Calculated properties

MgPbSn₂Te₄ (Imma), Imma ordered phase, 46% dissimilar pairs
functional: DFT (r2SCAN)
remark: doubtful: the gap is so narrow that the bands may be crossed or inverted
calculated Eg: 0.1 eV